First-principles data

We ran HSE06 with spin–orbit coupling on GaAsP (P content 18.75%)/ZnMgS (Zn content 18.75%) grown on Ge(110) (remark: this method failed a lab check: barrier for electrons) and found that its conduction-band offset (Zn0.1875Mg0.8125S minus GaAs0.8125P0.1875) is 0.357 eV. When Immm V3B4(001) on R-3 CaPdF6(01-12) is calculated with r2SCAN+rVV10 (remark: this method failed a lab check: work of separation), the ideal work of separation is 4.88 J m⁻². When an α2-Ti3Al(10-10)/tetragonal manganese aluminum (101) junction is calculated with r2SCAN+rVV10, the ideal work of separation is 3.78 J m⁻², the shortest distance across the interface is 2.52 Å and the work function of Ti3Al minus that of MnAl is -0.66 eV. When gallium phosphide (100) contacted by Hf3Rh5 is calculated with r2SCAN with HSE06 band edges (remark: this method failed its lab check), the n-type SBH is 1.10 eV and the p-type SBH is 1.13 eV. We ran r2SCAN+rVV10 on C2/c GdNbO4(010) on Pmc21 InGaN2(010) [wurtzite (10-10)] and found that its ideal work of separation is 1.74 J m⁻², its shortest distance across the interface is 2.14 Å and its interface dipole Δ is 0.00 eV. We ran r2SCAN+rVV10 with dielectric-dependent hybrid r2SCAN band edges on P-4m2 Si3Ge(112) [diamond structure (110)] on I-42d CuGaSe2(110) (remark: not checked against measurements) and found that its valence-band offset (Si3Ge minus CuGaSe2) is 0.43 eV and its conduction-band offset (Si3Ge minus CuGaSe2) is -0.09 eV. We ran r2SCAN+rVV10 on a tetragonal tantalum dioxide (100)/tetragonal titanium hydride (101) junction and found that its ideal work of separation is 1.52 J m⁻², its shortest distance across the interface is 1.85 Å and its work function of TaO2 minus that of TiH2 is 0.82 eV. When TaGe2 on Si(111) is calculated with r2SCAN with HSE06 band edges, the n-type SBH is 0.54 eV and the p-type SBH is 0.58 eV. We ran r2SCAN+rVV10 on an orthorhombic Ge2ON2(100)/palmierite-type barium orthovanadate (0001) junction and found that its ideal work of separation is 0.47 J m⁻², its shortest distance across the interface is 2.61 Å and its interface dipole Δ is 3.30 eV. We ran r2SCAN with HSE06 band edges on largely disordered strontium/amorphous zirconia, with 7 interfacial O atoms per nm² (remark: a learned potential made the glass; doubtful) and found that its p-type SBH is 4.365 eV. When silicon(100) contacted by dihafnium silicide, with Mg segregated at the interface is calculated with r2SCAN with HSE06 band edges (remark: this method failed its lab check), the n-type SBH is 0.34 eV and the p-type SBH is 0.78 eV. We ran r2SCAN+rVV10 on Pm-3m ScAl3(111) on R-3m MgAl2Se4(0001) (remark: this method failed a lab check: work of separation) and found that its ideal work of separation is 0.28 J m⁻².